Simulation summary

At the mBEEF level, Ag2CuSbS4 in #121 shows a density of states within about 0.4 eV of the Fermi energy of 0.179 states/eV per atom.